{"compound": "single-silanol-terminated (101) surface of α-cristobalite SiO2 with a hydroxyl density of 4.9 nm⁻²", "system": "etch step (*CH2)(*O)2SiF + HCl(g) → (*CH2)(*O)SiClF + *OH (HCl breaking the Si-O back bond; CH2 in place of one of the site's O neighbours), computational cell spanning 1.63 nm² in the surface plane", "method": "transition-state theory on HSE06-D3(BJ)//r²SCAN+rVV10", "remark": "r2SCAN+rVV10 missed its lab check on barriers", "log10(r/s⁻¹) for barrier crossing per vacant site from the gas at 1 Torr and 25 °C": -19.0, "log10(r/s⁻¹) for barrier crossing per vacant site from the gas at 1 Torr and 250 °C": -9.9, "log10(r/s⁻¹) for barrier crossing per vacant site from the gas at 1 Torr and 600 °C": -4.9, "log10(k/s⁻¹) for barrier crossing from the adsorbed state at 25 °C": -14.7, "log10(k/s⁻¹) for barrier crossing from the adsorbed state at 250 °C": -3.1, "log10(k/s⁻¹) for barrier crossing from the adsorbed state at 600 °C": 3.0}
{"compound": "Cl-covered Si(001)-2×1, strained by −1.5% in its plane", "system": "reaction SiH4(g) + Cl* → H* + SiH3Cl(g) (exchange with a surface group; the two bonds swap partners) at a surface Si atom, 2.29 nm² cell", "method": "transition-state theory on rev-vdW-DF2//r²SCAN+rVV10", "remark": "not checked against measurements", "log10(rate/s⁻¹) per free site from the gas at 1 Torr, 400 °C": -8.2, "log10(rate/s⁻¹) per free site from the gas at 1 Torr, 600 °C": -5.6, "log10(rate/s⁻¹) per free site from the gas at 1 Torr, 800 °C": -3.9, "log10(rate/s⁻¹) per free site from the gas at 1 Torr, 1000 °C": -2.8}